ordered PbSe0.25Te0.75 in R3m
functional: TPSS
CBM effective mass: 0.33 m0

In2Al3P4As in R3m
functional: r²SCAN
CBM effective mass: 0.35 m0

strontium lead titanium oxide SrPbTi2O6 in I-42m, (001) biaxial strain, ε = -0.5%
functional: PBE
remark: doubtful: the result may have an error that comes from the set-up or the analysis
CBM effective mass: 0.65 m0

niningerite (magnesium sulfide), (111) biaxial strain, ε = +0.75%
functional: PBE
CBM effective mass: 0.35 m0

cubic cesium lead chloride
functional: LDA
CBM effective mass: 0.20 m0

ordered PbCdS1.75Se0.25 in Cm
functional: LDA
CBM effective mass: 0.70 m0

ordered Hf0.5Ti0.5O2 in Cm, (010) biaxial strain, ε = +3%
functional: PW91
remark: doubtful
CBM effective mass: 4.67 m0

cubic BaTiO3 in Pm-3m, +5.4% shear strain between [001] and [110]
functional: r²SCAN
CBM effective mass: 0.63 m0
lab value: unstrained BaTiO3 (P4mm): electron mass 6.5 m_e

Sn3GeSi2N8 in Pm, +1.5% uniaxial strain along [010]
functional: optB88-vdW
CBM effective mass: 0.23 m0

GeTi3O8 in P2/m
functional: optB88-vdW
CBM effective mass: 0.77 m0

InSc3O6 in Pm
functional: PBE
CBM effective mass: 0.53 m0

spinel silicon nitride
functional: GFN1-xTB (tight binding)
CBM effective mass: 1.06 m0
lab value: Si3N4 (amorphous): electron mass 0.5 m_e (film, approximate value)